{"compound": "C substituting for Si at the coincidence interface of tetragonal WSi2(110) with Ti-terminated TiN(111)", "system": "one solute atom per 0.71 nm², matched at 4:9 surface cells, rotated by 0.2°, TiN strained by 1.2% and 0.4%", "method": "RPBE", "remark": "the same calculation in r2SCAN missed its lab check; an idealized interface, with no sites tried inside the TiN; the conductor would break within itself first", "Rice-Wang strengthening energy per solute atom (positive = strengthening, negative = embrittling), solute remaining on the WSi₂ surface [eV]": 0.07}
{"compound": "amorphous In2O3", "system": "In atom (bonded to 5 O; 3.42 Å from the defect) at an O vacancy (charge +2; the missing O was bonded to 3 In; nearest metals In at 2.2 Å, In at 2.6 Å, In at 2.7 Å, In at 3.4 Å and In at 3.7 Å)", "method": "HSE06 on r2SCAN geometries", "remark": "such values missed their lab check, which had only other elements; a learned potential made the glass; includes a lasting rearrangement of the glass", "¹¹⁵In quadrupolar coupling constant C_Q [MHz]": -320}
{"compound": "methylated amorphous SiO2 (a model of SiOCH), with 2.8 Si-CH3 and 1.4 OH per nm²", "system": "reaction O-H* + Ru(cymene)(chd) → O-Ru(cymene)(chd·H)* (Ru(cymene)(chd) = (1,3-cyclohexadiene)(p-cymene)ruthenium) at a full inhibitor layer of bis(dimethylamino)dimethylsilane (bound by SiMe2(NMe2)2 + H* → SiC4H12N* + C2H7N; 0.7 per nm²), 1.45 nm² cell", "method": "optB88-vdW//r2SCAN+rVV10", "remark": "not checked against measurements; one patch of a glass that a learned potential made; the slab may have a lower form", "ΔE_r for forming the adsorbed products from the non-interacting reactants [eV]": -0.87}
{"compound": "InGaZnO₄ in the amorphous state", "system": "O atom (neighbours Ga at 1.84 Å (which has 4 O), Zn at 1.88 Å (4 O), In at 2.16 Å (6 O); 2.37 Å from the defect) at interstitial H (charge 0; as H on metal; nearest metals Zn at 2.0 Å, Ga at 2.3 Å, Ga at 2.5 Å, Zn at 2.6 Å and Zn at 2.7 Å)", "method": "r2SCAN", "remark": "a learned potential made the glass; the structure isn't a minimum in HSE06; this form is never the stable one in HSE06", "¹⁷O isotropic hyperfine coupling constant [MHz]": -31.8, "principal ¹⁷O hyperfine coupling constant of smallest magnitude [MHz]": -12.2, "¹⁷O HFC tensor principal value of intermediate magnitude [MHz]": -12.6, "largest-magnitude principal component of the oxygen-17 hyperfine interaction [MHz]": -70.7}
{"compound": "the gas-phase abstraction GaF3 + CH3 → GaF2 + CH3F", "method": "PW6B95-D3(BJ)//ωB97X-D3(BJ)", "molar reaction enthalpy Δ_rH at T = 298 K [kJ/mol]": 34.9}
{"compound": "amorphous Al2O3 with 7.2 OH per nm²", "system": "Mo(CO)6 adsorbed on a full inhibitor layer of (dimethylamino)dimethyl(octyl)silane (bound by SiMe2(nOct)(NMe2) + H* → SiC10H23* + C2H7N; 2.7 per nm²), 1.11 nm² cell", "method": "transition-state theory on r2SCAN+rVV10", "remark": "not checked against measurements; one patch of a glass that a learned potential made; the slab has a lower form; with estimated vibrations", "activation energy for molecular desorption from the Arrhenius equation at 250 °C [eV]": 0.60, "log10(ν_des / s⁻¹) for desorption of the intact molecule at 250 °C": 16.4, "log10(k_des/s⁻¹) for molecular desorption at 150 °C": 9.2, "log10(k_des/s⁻¹) for molecular desorption at 250 °C": 10.6, "log10(k_des/s⁻¹) for molecular desorption at 350 °C": 11.5}
{"compound": "loss of H⁺ and H₂O from [MoO(OH)₂(H₂O)₃]⁺ to give [MoO(OH)₃(H₂O)] in water", "method": "ωB97M-V/C-PCM//B3LYP-D4 with no outer waters and a literature proton hydration energy", "remark": "the same calculation in ωB97M-V/SMD missed its lab check", "−log K_a at 25 °C": -5.8}
{"compound": "bare W(110) slab", "system": "surface W atom (bonded to 10 W, and to N and C of the adsorbate; 0.1 Å above the adsorbate-free surface's top heavy atom) beside intact adsorbed 1,2,4-triazole, 0.88 nm⁻² coverage", "method": "PBEsol ΔSCF on r2SCAN+rVV10 geometries", "remark": "its lab check passed, but had no case like this", "W 4f7/2 binding energy (referenced to the Fermi level, calibrated to one measured line) [eV]": 31.47, "W 4f7/2 BE shift from the substrate signal [eV]": 0.08}